Calculated properties

When Mo (bcc) sigma-5 (210)[001] symmetric tilt boundary containing Cr (solute on the most highly compressed Mo site, 0.89 nm² of boundary per solute atom) is calculated with r2SCAN (remark: this method missed its lab check), the segregation energy ΔE_seg from a bulk Mo substitutional site (negative if bound) is -0.33 eV.

When Hf at the coincidence interface of Mo(110) with TiN(001) (one solute atom per 0.84 nm², matched at 12:10 surface cells, rotated by 26.2°, TiN strained by -1.9% and -4.1%) is calculated with PBEsol (remark: not checked against measurements; an idealized interface, with no sites tried inside the TiN), the solute segregation energy to the lowest-energy site from a substitutional site in bulk Mo (negative if bound) is -0.59 eV.

We ran r2SCAN on Zr-segregated Mo(110)/Ru(0001) coincidence interface (substitutional Mo site, distance to interface 1.2 Å, area per solute atom 1.05 nm², surface unit cell ratio 15:16, rotation angle 24.7°, Ru strain 3% and 0.9%) (remark: not checked against measurements; an idealized interface, with no sites tried inside the Ru) and found that its segregation energy ΔE_seg from a bulk Mo substitutional site (negative if bound) is -0.34 eV.

When Ni-segregated Mo(110)/Ti(0001) coincidence interface (15:14 surface-cell matching with a 0.4° twist, titanium strained in plane by 1.4% and -0.6%, one interstitial solute per 1.05 nm² at its most stable site) is calculated with r2SCAN (remark: not checked against measurements; an idealized interface, with no sites tried inside the Ti; the partner has distorted; may depend strongly on the coverage), the segregation energy ΔE_seg from a bulk Mo substitutional site (negative if bound) is -2.01 eV.

We ran r2SCAN on Bi at the Mo(110)/bcc Ta(110) coincidence interface (0.63 nm² of interface per solute atom, supercell with 9:8 surface cells, rotation angle 19.5°, in-plane strains in Ta of 1.1% and 1.1%) (remark: not checked against measurements; an idealized interface, with no sites tried inside the Ta; an atom of the conductor has entered the other material) and found that its solute segregation energy to the lowest-energy site from a substitutional site in bulk Mo (negative if bound) is -0.30 eV.

We ran r²SCAN+rVV10 on Zr at the coincidence interface of Mo(110) with two sheets of graphene (substituting on the most compressed Mo site, one solute atom per 1.12 nm², matched at 16:22 surface cells, rotated by 6.2°, graphene strained by -0.1% and -2.6%) (remark: not checked against measurements; an idealized interface, with no sites tried inside the graphene) and found that its segregation energy ΔE_seg from a bulk Mo substitutional site (negative if bound) is -0.79 eV.

We ran PBEsol on ruthenium segregated at the Mo(110)∥Si-terminated 3C-SiC(111) coincidence interface (1 solute per 0.84 nm², 6:5 surface unit cell match, twist angle 19.5°, SiC strain 2.3% and 0.2%) (remark: not checked against measurements; an idealized interface, with no sites tried inside the SiC) and found that its solute segregation energy to the lowest-energy site from a substitutional site in bulk Mo (negative if bound) is -0.67 eV.

We ran RPBE on Cu at the Mo(110)/TaN(0001) coincidence interface with N-terminated WC-type TaN (1 solute per 1.05 nm², 15:14 surface unit cell match, twist angle 0.4°, TaN strain 1.4% and -0.7%) (remark: not checked against measurements; an idealized interface, with no sites tried inside the TaN) and found that its solute segregation energy to the lowest-energy site from a substitutional site in bulk Mo (negative if bound) is -0.38 eV.

When interfacial Ni at coincident Mo(110)/w-AlN(000-1) (N-terminated) (on the highest-compression Mo site, 1 solute per 0.84 nm², 6:5 surface-cell ratio, 19.5° in-plane rotation, AlN under 1.4% and -0.6% strain) is calculated with r2SCAN (remark: not checked against measurements; an idealized interface, with no sites tried inside the AlN), the segregation energy ΔE_seg from a bulk Mo substitutional site (negative if bound) is -0.89 eV.